1. SrV2O6 in C2/c, (001) surface, 8.4 Å film: PET-OMat-S (machine-learned potential) surface energy 0.4 J/m2
2. MnNi3S4 in P-43m, Cr substituting for Mn, 1 in 4: r2SCAN+rVV10 substitution energy -0.2 eV
3. YRhGa in Pnma, neutral Ga on the Rh site, 24 atoms/cell: GGA-PBEsol density of states within about 0.4 eV of the Fermi level 0.536 states/eV per atom
4. Sr3CoZnO6 in R-3c, Ga substitutional on Zn, 1/4 substitution: r²SCAN lattice constant a 9.510 Å, lattice constant c 10.76 Å, mean distance from the doped site to its 6 nearest neighbours 2.053 Å, change in volume per atom -0.328 %